| formula | space group | system | functional | calculated band gap [eV] |
|---|---|---|---|---|
| Sr2Sn | - | (001) film, about 10 Å thick, with Ca for the outermost Sr | HSE | 0.60 |
| IrRh4In5 | P4/mmm | - | HSE | 0.00 |
| CaGa₂Nd₂Ni₄ | C2/m | - | r²SCAN | 0.00 |
| BrO₃Tl | R3m | - | HSE | 5.31 |